Computed values

Formula & Space group & Case & Theory & Remark & Result \\
\hline
NiCo$_4$Nb & F$\bar{4}$3m & neutral nickel-site vacancy (V$_{\mathrm{Ni}}$), calculated in a cell of 24 atoms & r²SCAN+rVV10 & - & density of states within about 0.4 eV of the Fermi level 0.960 states/eV per atom; spin polarisation near the Fermi level -55.62 %; net spin moment of the cell 23.24 μB; largest spin moment on one atom 1.720 μB \\
Al$_8$C$_3$N$_4$ & R$\bar{3}$m & sulfur substituting for nitrogen (S$_{\mathrm{N}}$) (site 2 of 2), 1 in every 12 substituted & PBEsol & - & density of states within about 0.4 eV of the Fermi level 0.099 states/eV per atom \\
ordered Ba$_{0.75}$Sr$_{0.25}$Mg$_2$ & P3m1 & calcium substituting for barium (Ca$_{\mathrm{Ba}}$) (next to 3 Ba, 12 Mg and 1 Sr), 1 in every 9 substituted & r2SCAN & - & density of states within about 0.4 eV of the Fermi level 0.737 states/eV per atom \\
CdCu$_2$Ca$_5$ & Fmmm & lanthanum substituting for calcium (La$_{\mathrm{Ca}}$) (9-fold site), 1 in every 20 substituted & HSE12s & - & density of states within about 0.4 eV of the Fermi level 0.612 states/eV per atom \\
Pt$_2$VSe$_6$ & P$\bar{3}$1m & indium substituting for platinum (In$_{\mathrm{Pt}}$), 16.7% In doping & rVV10 & - & density of states within about 0.4 eV of the Fermi level 0.549 states/eV per atom; spin polarisation near the Fermi level 51.75 %; net spin moment of the cell 3.763 μB; largest spin moment on one atom 1.387 μB \\
Rh$_5$Mo$_3$ & Amm2 & - & r2SCAN & - & density of states within about 0.4 eV of the Fermi level 0.758 states/eV per atom \\
Hf$_3$Si$_2$ & P4/mbm & sodium substituting for hafnium (Na$_{\mathrm{Hf}}$) (6-fold site), 1 in every 18 substituted & LAK & - & density of states within about 0.4 eV of the Fermi level 0.545 states/eV per atom \\
ScYAsSe & R3m & neutral scandium-site vacancy (V$_{\mathrm{Sc}}$), calculated in a cell of 28 atoms & r2SCAN & - & density of states within about 0.4 eV of the Fermi level 0.425 states/eV per atom \\
V6IrNi & Pm-3 & - & LDA & - & density of states within about 0.4 eV of the Fermi level 1.044 states/eV per atom \\
PtAgCuAl3 & Pmm2 & Mn substituting for Cu, 1 in 4 & HISS & - & density of states within about 0.4 eV of the Fermi level 0.340 states/eV per atom; spin polarisation near the Fermi level -2.46 %; net spin moment of the cell 4.082 μB; largest spin moment on one atom 4.274 μB \\
AlGa$_2$Hf$_2$ & P4/mbm & scandium substituting for hafnium (Sc$_{\mathrm{Hf}}$), 1 in every 16 substituted & PBEsol & - & density of states within about 0.4 eV of the Fermi level 0.420 states/eV per atom \\
Hf2TaNb3N6 & P3m1 & - & r²SCAN+SOC & - & density of states within about 0.4 eV of the Fermi level 0.250 states/eV per atom \\
RuLiO$_3$ & R$\bar{3}$c & - & r²SCAN-L & doubtful: a missing or small moment may come from starting with too little spin, or none & density of states within about 0.4 eV of the Fermi level 0.648 states/eV per atom \\
Hf$_2$ScN$_3$ & P$\bar{3}$m1 & bismuth substituting for hafnium (Bi$_{\mathrm{Hf}}$), 1 in every 8 substituted & PBEsol & - & density of states within about 0.4 eV of the Fermi level 0.250 states/eV per atom \\
UTcC2 & Pnma & - & r²SCAN+SOC & - & density of states within about 0.4 eV of the Fermi level 1.124 states/eV per atom \\
Al$_2$WTa$_5$C$_4$ & P$\bar{3}$m1 & neutral tungsten-on-tantalum antisite defect (W$_{\mathrm{Ta}}$) (site 3 of 3), calculated in a cell of 48 atoms & HSE06 & - & density of states within about 0.4 eV of the Fermi level 0.270 states/eV per atom \\